Calculated properties

When the isolated neutral Cs–Os diatomic system (lowest-lying state found, measured from the free-atom dissociation limit) is calculated with scalar-relativistic r²SCAN (remark: not checked against measurements; lacks spin-orbit coupling, which matters here), the interaction energy ΔE_int at 1.2 Å is 135.6 eV, the interaction energy ΔE_int at 1.3 Å is 87.61 eV, the interaction energy ΔE_int at 1.4 Å is 56.40 eV, the interaction energy ΔE_int at 1.5 Å is 36.22 eV, the interaction energy ΔE_int at 1.6 Å is 22.78 eV and the interaction energy ΔE_int at 1.8 Å is 8.145 eV. We ran scalar-relativistic ωB97M-V on the isolated neutral Se–In diatomic system (lowest-lying state found, measured from the free-atom dissociation limit) (remark: not checked against measurements) and found that its interaction energy ΔE_int at 0.3 Å is 10033.0 eV, its interaction energy ΔE_int at 0.35 Å is 6778.4 eV, its interaction energy ΔE_int at 0.45 Å is 3388.2 eV, its interaction energy ΔE_int at 0.5 Å is 2428.1 eV, its interaction energy ΔE_int at 0.6 Å is 1355.9 eV and its interaction energy ΔE_int at 0.7 Å is 814.0 eV. We ran scalar-relativistic PBE0 on the isolated neutral Ga–Ta diatomic system (lowest-lying state found, measured from the free-atom dissociation limit) (remark: not checked against measurements; lacks spin-orbit coupling, which matters here) and found that its interaction energy ΔE_int at 1 Å is 168.0 eV, its interaction energy ΔE_int at 1.1 Å is 106.1 eV, its interaction energy ΔE_int at 1.2 Å is 67.81 eV, its interaction energy ΔE_int at 1.3 Å is 43.84 eV, its interaction energy ΔE_int at 1.4 Å is 28.27 eV and its interaction energy ΔE_int at 1.5 Å is 18.19 eV. When an isolated pair of neutral H and Rh atoms (lowest electronic state found, relative to the separate atoms) is calculated with scalar-relativistic LDA (remark: not checked against measurements), the interaction energy ΔE_int at 0.6 Å is 56.07 eV, the interaction energy ΔE_int at 0.7 Å is 30.10 eV, the interaction energy ΔE_int at 0.8 Å is 15.74 eV, the interaction energy ΔE_int at 0.9 Å is 7.452 eV, the interaction energy ΔE_int at 1 Å is 2.528 eV and the interaction energy ΔE_int at 1.1 Å is -0.417 eV. When the isolated neutral F–Sb diatomic system (lowest-lying state found, measured from the free-atom dissociation limit) is calculated with scalar-relativistic Hartree-Fock (remark: not checked against measurements), the interaction energy ΔE_int at 0.2 Å is 8440.5 eV, the interaction energy ΔE_int at 0.25 Å is 5197.5 eV, the interaction energy ΔE_int at 0.3 Å is 3422.0 eV, the interaction energy ΔE_int at 0.35 Å is 2386.7 eV, the interaction energy ΔE_int at 0.4 Å is 1721.4 eV and the interaction energy ΔE_int at 0.45 Å is 1253.4 eV. When an isolated pair of neutral Lu and Au atoms (lowest electronic state found, relative to the separate atoms) is calculated with scalar-relativistic r²SCAN (remark: not checked against measurements), the interaction energy ΔE_int at 0.45 Å is 7437.5 eV, the interaction energy ΔE_int at 0.5 Å is 5233.1 eV, the interaction energy ΔE_int at 0.6 Å is 2648.4 eV, the interaction energy ΔE_int at 0.7 Å is 1442.6 eV, the interaction energy ΔE_int at 0.8 Å is 821.1 eV and the interaction energy ΔE_int at 0.9 Å is 481.2 eV. When the isolated neutral Si–Sc diatomic system (lowest-lying state found, measured from the free-atom dissociation limit) is calculated with scalar-relativistic ωB97M-V (remark: not checked against measurements), the interaction energy ΔE_int at 0.15 Å is 10322.6 eV, the interaction energy ΔE_int at 0.2 Å is 5912.9 eV, the interaction energy ΔE_int at 0.25 Å is 3738.6 eV, the interaction energy ΔE_int at 0.3 Å is 2567.0 eV, the interaction energy ΔE_int at 0.35 Å is 1793.2 eV and the interaction energy ΔE_int at 0.4 Å is 1260.2 eV. When the isolated neutral Be–Ag diatomic system (lowest-lying state found, measured from the free-atom dissociation limit) is calculated with scalar-relativistic ωB97M-V (remark: not checked against measurements), the interaction energy ΔE_int at 1.5 Å is 2.929 eV, the interaction energy ΔE_int at 1.6 Å is 1.499 eV, the interaction energy ΔE_int at 1.8 Å is -0.103 eV and the interaction energy ΔE_int at 2 Å is -0.758 eV. We ran scalar-relativistic Hartree-Fock on the isolated neutral Si–Cr diatomic system (lowest-lying state found, measured from the free-atom dissociation limit) (remark: not checked against measurements) and found that its interaction energy ΔE_int at 0.15 Å is 11468.0 eV, its interaction energy ΔE_int at 0.2 Å is 6559.8 eV, its interaction energy ΔE_int at 0.25 Å is 4178.6 eV, its interaction energy ΔE_int at 0.3 Å is 2812.9 eV, its interaction energy ΔE_int at 0.35 Å is 1906.0 eV and its interaction energy ΔE_int at 0.4 Å is 1332.2 eV. When the isolated neutral Cu–Hf diatomic system (lowest-lying state found, measured from the free-atom dissociation limit) is calculated with scalar-relativistic r²SCAN (remark: not checked against measurements; lacks spin-orbit coupling, which matters here), the interaction energy ΔE_int at 1 Å is 140.6 eV, the interaction energy ΔE_int at 1.1 Å is 85.52 eV, the interaction energy ΔE_int at 1.2 Å is 52.14 eV, the interaction energy ΔE_int at 1.3 Å is 31.77 eV, the interaction energy ΔE_int at 1.4 Å is 19.34 eV and the interaction energy ΔE_int at 1.5 Å is 11.58 eV. When the isolated neutral Ar–W diatomic system (lowest-lying state found, measured from the free-atom dissociation limit) is calculated with scalar-relativistic ωB97M-V (remark: not checked against measurements), the interaction energy ΔE_int at 0.7 Å is 587.3 eV, the interaction energy ΔE_int at 0.8 Å is 358.5 eV and the interaction energy ΔE_int at 0.9 Å is 222.9 eV. When the isolated neutral Ne–Sr diatomic system (lowest-lying state found, measured from the free-atom dissociation limit) is calculated with scalar-relativistic LDA (remark: not checked against measurements), the interaction energy ΔE_int at 3 Å is 0.026 eV, the interaction energy ΔE_int at 3.25 Å is -0.002 eV and the interaction energy ΔE_int at 3.5 Å is -0.017 eV. We ran scalar-relativistic ωB97M-V on the isolated neutral Pd–Ir diatomic system (lowest-lying state found, measured from the free-atom dissociation limit) (remark: not checked against measurements; lacks spin-orbit coupling, which matters here) and found that its interaction energy ΔE_int at 1.1 Å is 156.4 eV, its interaction energy ΔE_int at 1.2 Å is 97.69 eV, its interaction energy ΔE_int at 1.3 Å is 61.34 eV, its interaction energy ΔE_int at 1.4 Å is 38.03 eV, its interaction energy ΔE_int at 1.5 Å is 23.19 eV and its interaction energy ΔE_int at 1.6 Å is 13.86 eV. When the isolated neutral Mg–Kr diatomic system (lowest-lying state found, measured from the free-atom dissociation limit) is calculated with scalar-relativistic PBE0 (remark: not checked against measurements), the interaction energy ΔE_int at 3 Å is 0.256 eV, the interaction energy ΔE_int at 3.25 Å is 0.131 eV, the interaction energy ΔE_int at 3.5 Å is 0.062 eV and the interaction energy ΔE_int at 3.75 Å is 0.025 eV. We ran scalar-relativistic Hartree-Fock on the isolated neutral Sr–Au diatomic system (lowest-lying state found, measured from the free-atom dissociation limit) (remark: not checked against measurements) and found that its interaction energy ΔE_int at 2.4 Å is -0.132 eV. We ran scalar-relativistic r²SCAN on the isolated neutral Na–Sr diatomic system (lowest-lying state found, measured from the free-atom dissociation limit) (remark: not checked against measurements) and found that its interaction energy ΔE_int at 0.2 Å is 7996.3 eV, its interaction energy ΔE_int at 0.25 Å is 5012.9 eV, its interaction energy ΔE_int at 0.3 Å is 3279.6 eV, its interaction energy ΔE_int at 0.35 Å is 2235.8 eV, its interaction energy ΔE_int at 0.4 Å is 1587.0 eV and its interaction energy ΔE_int at 0.45 Å is 1167.6 eV.